Computed values

We ran scalar-relativistic Hartree-Fock on a two-atom system of uncharged H and Cs in free space (lowest state found, impact parameter b = 0, vs. Ecm) (remark: not checked against measurements) and found that its distance of closest approach (at 1 eV) is 1.766 Å, its distance of closest approach (at 3 eV) is 1.537 Å, its distance of closest approach (at 10 eV) is 1.173 Å, its distance of closest approach (at 30 eV) is 0.867 Å, its distance of closest approach (at 100 eV) is 0.585 Å and its distance of closest approach (at 300 eV) is 0.374 Å.

We ran r²SCAN ΔSCF on r²SCAN+rVV10 geometries on a surface Ga atom (bonded to 3 O, and to O of the adsorbate; 1.3 Å below the adsorbate-free surface's top heavy atom) beside reacted hexafluoroacetylacetone (enol) (split into C5HF6O2 (on Ga) and H (on O)) on amorphous InGaZnO4 bearing 6.9 OH groups per square nanometer (θ = 0.86 nm⁻²) (remark: its lab check passed, but had no case like this; one small patch, and a learned potential made the glass; the surface is metastable, as it has a lower form; its calibration, in a metal, may not carry over; other products may be lower) and found that its core-level Ga 2p3/2 binding energy (from the vacuum level of the adsorbate-free surface, calibrated to one measured line) is 1122.64 eV.

We ran harmonic transition-state theory on rev-vdW-DF2 on loss of the cyclic C(CHCH3)CHCHCHCHCH ligand from adsorbed Ru(cyclo-C(CHCH3)CHCHCHCHCH) to the Ru(10-11) surface, leaving Ru* (remark: this method missed its lab check on barriers; close to its periodic image, so may depend on the cell's size) and found that its log10 of the forward rate constant in s⁻¹ (200 °C) is 0.9, its log10 of the forward rate constant in s⁻¹ (300 °C) is 2.9, its log10 of the forward rate constant in s⁻¹ (400 °C) is 4.3 and its log10 of the backward rate constant in s⁻¹ (300 °C, per site at unit coverages) is 1.0.

We ran transition-state theory on CCSD(T)//PBE0-D3(BJ) on the gas-phase reaction Ir(EtCp)(CO)2 + H2 → IrH(CO)2 + EtCpH (remark: not checked against measurements; the saddle lies below the separated products; oxidative addition wasn't searched) and found that its log10 of the rate per molecule in s⁻¹ under 100 Pa of the co-reactant (200 °C) is -14.1, its log10 of the rate per molecule in s⁻¹ under 100 Pa of the co-reactant (300 °C) is -11.0 and its log10 of the rate per molecule in s⁻¹ under 100 Pa of the co-reactant (400 °C) is -8.8.

We ran PBEsol on the band of the skeletal bend at Hf bonded to seven O (mixed with the Mo-C stretch of C bonded to Mo and O; one mode per cell) at the reacting site after the step Mo(CO)6 → Mo(CO)5* + CO on hydroxylated monoclinic HfO2(-111), with 2.3 terminal OH and 2.3 bridging OH per nm² (1.3 nm² cell) (remark: not checked against measurements; the product may have lower forms; rough, from few k-points) and found that its infrared intensity (per cell, summed over both in-plane directions) is 83 km/mol.

When the reaction [C5H7O2]* + MoOF4 → F* + [C5H7O2]MoOF3* at a full inhibitor layer of acetylacetone (enol) (bound by Hacac → C5H7O2* + ½ H2; 3.4 per nm²) on bare TiN(100) (1.78 nm² cell, gas at 10 Pa) is calculated with transition-state theory on optB88-vdW//r²SCAN+rVV10 (remark: not checked against measurements; each molecule is taken to wait as the bound ion; its electronic state is in doubt; the adsorbed precursor is ionized, so this holds only at about one per cell; with estimated vibrations), the log10 of the rate constant of the reaction from the adsorbed state in s⁻¹ (400 °C) is -1.5.

When La interstitial in carbon-doped oxide (SiCOH) with CH3:Si = 2:3 (midgap Fermi level) is calculated with DD-PBE0 on r²SCAN geometries (remark: not checked against measurements; the glass is a bond-switching model; a higher charge may be more stable), the most stable charge state is 1 e.

We ran HSE06 on r²SCAN+rVV10 geometries on wurtzite-type GaN with gadolinium substituted on 8.33% of the cation sites ((0001) epitaxial film, -1% biaxial strain, alloy modeled by one Ga44Gd4N48 SQS) (remark: this method missed its lab check; 4f levels left out) and found that its calculated band gap (counting any defect levels) is 3.26 eV.

When the Rh(C2H4) adsorbate on the Al/Rh-terminated RhAl(110) facet is calculated with rev-vdW-DF2, the shortest bond from adsorbate Rh to surface Al is 2.35 Å, the shortest bond from adsorbate Rh to surface Rh is 2.76 Å, the longest Rh-C bond length within the adsorbate is 2.23 Å, the longest C-H bond length within the adsorbate is 1.10 Å and the C-C bond length within the adsorbate is 1.40 Å.

When the C_{O} defect in α-quartz silicon dioxide in P3221 (spin state with total moment 0 μB for defect charge +2 and 1 μB for defect charge +1) is calculated with HISS (remark: one charge is never the lowest (negative U); such values missed their lab check), the emission width at 0 K (electron capture at charge +2) is 0.81 eV and the emission width at 0 K (hole capture at charge +1) is 0.81 eV.

We ran PBEsol ΔSCF on r²SCAN+rVV10 geometries on a B atom (bonded to 4 H and B; 1.9 Å above the adsorbate-free surface's top heavy atom) of intact adsorbed B2H6 on Mo(110), with half a layer of O in threefold hollows (2×1) (coverage 0.89 per nm²) (remark: not checked against measurements; at best metastable, as a reacted form is lower) and found that its core-level B 1s binding-energy shift (relative to B bonded to 4 H and B in gaseous B2H6, after adding the adsorbate-free surface's work function) is -1.78 eV.

When the Al_{Si}–C_{i} pair in 4H-silicon carbide (4H polytype, charge 0, spin 1/2, on the quasi-cubic site of Si, about Cs symmetry, nucleus: Al with 5 C at 1.94 to 2.17 Å, part of the defect, 2.17 Å from the atom with the most spin) is calculated with DD-PBE0 on HSE06 geometries, the quadrupole coupling eQVzz/h of ²⁷Al is 18.2 MHz and the net spin on the atom (in its Voronoi cell) is 0.000 electrons.

When the reaction Mo(CO)6 → Mo(CO)5* + CO at a full inhibitor layer of isopropanol (bound by iPrOH + OH* → C3H7O* + H2O; 3.6 per nm²) on amorphous Al2O3 surface bearing 7.2 OH groups per nm² (1.11 nm² surface unit cell, gas-phase pressure of 10 Pa) is calculated with transition-state theory on r²SCAN+rVV10 (remark: not checked against measurements; a surface atom is drawn up, over an unknown barrier; from a constrained structure, not a true saddle; one patch of a glass that a learned potential made; the slab has a lower form; with estimated vibrations), the log10 of the prefactor of the reaction from the adsorbed state in s⁻¹ (250 °C) is 12.3 and the log10 of the rate constant of the reaction from the adsorbed state in s⁻¹ (250 °C) is -30.5.

We ran CCSD(T)//ωB97X-D3(BJ) on ion-pair production in the gas phase (e + PbOF → PbO⁺ + F⁻ + e) (remark: not checked against measurements) and found that its thermochemical threshold energy at 0 K is 8.60 eV.

When the Cr_{i} defect in alpha-aluminum trifluoride in R-3c is calculated with HSE06 (remark: a lower state may be missing; less sure for a partly filled d or f shell; the host's gap may be too narrow; this method missed its lab check), the transition level above valence band (+2/+1) is 5.72 eV and the transition level below conduction band (+2/+1) is 4.82 eV.

When a two-atom system of uncharged Sc and Tc in free space (lowest state found, impact parameter b = 0, vs. Ecm) is calculated with scalar-relativistic Hartree-Fock (remark: not checked against measurements), the distance of closest approach (at 3 eV) is 1.934 Å, the distance of closest approach (at 10 eV) is 1.544 Å, the distance of closest approach (at 30 eV) is 1.288 Å, the distance of closest approach (at 100 eV) is 1.024 Å, the distance of closest approach (at 300 eV) is 0.806 Å and the distance of closest approach (at 1000 eV) is 0.580 Å.